Compound, Space group, Theory, Result, experimental value
La₂S₃, "R3̄c, #167", HSE06, lattice constant a 7.332 Å; lattice constant c 19.03 Å; density 4.205 g/cm³; mean distance to the nearest neighbour 2.859 Å; mean distance from La to its 6 nearest neighbours 2.896 Å, "La2S3 (cubic, I-43d): density 4.9 g/cm³ (298 K)"
MoCoGa, "I4mm, #107", r2SCAN, lattice constant a 2.799 Å; lattice constant c 10.03 Å; density 9.497 g/cm³; mean distance to the nearest neighbour 2.496 Å; shortest distance between two atoms 2.458 Å, -
ScHf₃N₂, "P3̄m1, #164", r2SCAN, lattice constant a 6.464 Å; lattice constant c 5.183 Å, -
Ta₃W₂C₅, "Immm, #71", r2SCAN, lattice constant a 3.126 Å; lattice constant b 4.428 Å; lattice constant c 15.62 Å; density 14.91 g/cm³; mean distance to the nearest neighbour 2.201 Å; shortest distance between two atoms 2.190 Å, -